Calculated properties

formula	space group	system	theory	defect formation energy [eV]
TiCuSi	Pnma	neutral copper vacancy defect (Vac_Cu), Cu-rich	r2SCAN	1.36
In3(PO4)2	I-43d	neutral O vacancy, site 48e at 0.04 0.38 0.13, O-rich	r2SCAN	4.24
WC-type zirconium monotelluride	-	neutral tellurium vacancy defect (Vac_Te), Te-rich	r2SCAN	4.46
ferric arsenate	P-1	neutral oxygen vacancy defect (Vac_O), site 2i at 0.26 0.29 0.48, O-rich	r²SCAN+U	2.53